First-principles data

Formula & Space group & Theory & Result \\
\hline
Hf$_{3}$MnHg$_{2}$ & P4/nmm, tetragonal & DFT (r2SCAN) & Wulff-averaged surface energy 1.24 J m⁻²; area fraction of the dominant facet family in the Wulff shape 39 %; particle flatness (Wulff model) 1.79; elongation of the Wulff shape 1; sphericity of the equilibrium crystal shape 0.87; formation energy of a 5-nanometer particle 0.110 eV/atom \\
CsNb$_{2}$O$_{5}$ & Pnma, orthorhombic & DFT (r2SCAN) & volume per atom 16 Å^3/atom \\